Computed values

* Ge(111) slab with a single H atom adsorbed on every top-layer atom, band of the Ge-H stretch of GeH bonded to three Ge (5 modes per cell) at the reacting site before the step Ge-H* + MoO2Cl2 → Ge-MoO2Cl* + HCl, lateral cell size 1.2 nm²: r2SCAN+rVV10 mean harmonic wavenumber weighted by IR intensity 2049 cm-1, Morse-estimated fundamental ν_01 1968 cm-1, harmonic wavenumber after deuteration (H → D) 1459 cm-1
* ruthenium(0001) carrying a quarter monolayer of oxygen in hcp hollows, (2×2), band of the antisymmetric deformation of CH3 bonded to N (the lower in wavenumber of 2 such; one mode per cell) at the reacting site after the step Hf(NMe2)4 → Hf(NMe2)3* + NMe2*, lateral cell size 1.0 nm²: GGA-PBEsol (remark: such values missed their lab check in r2SCAN+rVV10; the product may have lower forms) ω_harm 1269 cm-1
* AlN(10-10), clean surface, band of the antisymmetric deformation of CH3 bonded to N (mixed with the umbrella of CH3 bonded to N; 17 modes per cell) at the reacting site after the step Hf(NMe2)4 → Hf(NMe2)3* + NMe2*, lateral cell size 0.9 nm²: rev-vdW-DF2 (remark: the product may have lower forms) mean harmonic wavenumber weighted by IR intensity 1433 cm-1
* gallium mononitride, pair made of a N interstitial and B incorporated on the Ga sublattice, charge +3, Cs symmetry, local vibrational mode: the 6th highest of 13: r²SCAN (remark: may lie within the host's longitudinal optical band) harmonic vibrational wavenumber 755 cm-1, harmonic vibrational frequency with the defect's ¹¹B replaced by ¹⁰B 756 cm-1, harmonic frequency ω with nitrogen-15 substituted for one nitrogen-14 atom at a distance of 1.45 Å from the defect's boron 751 cm-1